compound  symmetry  system  method  remark  D(E) averaged from about 0.4 eV below to about 0.4 eV above EF [states/eV per atom]
hexagonal trinickel nitride  P6_322  neutral N_i, 24-atom supercell  vdW-DF2  -  0.622
palladium  -  neutral V_Pd, 27-atom supercell  PBEsol  doubtful  1.572